{"compound": "the gas-phase oxidative addition Rh(acac) + HCl → RhH(acac)Cl", "system": "acac: acetylacetonate", "method": "r²SCAN-D4//ωB97X-D3(BJ)", "remark": "the same calculation in ωB97M-V missed its lab check on activation energies; a ground state's spin is unsure", "activation enthalpy at 298 K relative to the separated reactants on the triplet surface [kJ mol⁻¹]": -89.5}
{"compound": "exchange reaction Ga(CH3)3(g) + SiH2Cl2(g) → Ga(CH3)2Cl(g) + SiH2ClCH3(g)", "method": "r²SCAN-D4//ωB97X-D3(BJ)", "remark": "not checked against measurements", "Δ‡H at 298 K (singlet PES, referenced to separated reactants) [kJ mol⁻¹]": 82.4}
{"compound": "gas-phase reaction BEtCl2 → BHCl2 + C2H4", "method": "ωB97M-V//PBE0-D3(BJ)", "remark": "this method missed its lab check", "single-step barrier height in enthalpy at 298 K [kJ mol⁻¹]": 181.0, "Gibbs free energy of activation at 298 K and 1 bar (one step) [kJ mol⁻¹]": 185, "Gibbs free energy of activation at 500 K and 1 bar (one step) [kJ mol⁻¹]": 188, "Gibbs free energy of activation at 700 K and 1 bar (one step) [kJ mol⁻¹]": 190}
{"compound": "the gas-phase reaction TeI2 + NH3 → TeI(NH2) + HI", "method": "ωB97M(2)//ωB97M-V", "remark": "not checked against measurements; the saddle lies below the separated products; the barrier from the reactants' complex may be much higher", "enthalpy of activation, ΔH‡, at T = 298 K for a single step, with separated reactants as the zero of enthalpy [kJ mol⁻¹]": 71.6}